When LaPd2PtP (P4/nmm) is calculated with r²SCAN, the computed E_g (with SOC) is 0.00 eV.
When CuAu5Ga4 (C2/m) is calculated with r²SCAN, the computed E_g (with SOC) is 0.00 eV.
We ran r²SCAN on Fe₅NiPt₄ (Pmmm) and found that its computed E_g (with SOC) is 0.00 eV.
When Ti2Pt2InAl (P-6m2) is calculated with r²SCAN, the computed E_g (with SOC) is 0.00 eV.